Simulation summary

1. TiCoCuAl [#25]: RPA@r2SCAN (remark: doubtful: it includes the strain energy of another functional's geometry) formation energy from the elements -0.15 eV/atom